{"compound": "InAlO3", "space_group": "R3m", "method": "r2SCAN0", "calculated band gap [eV]": 5.1}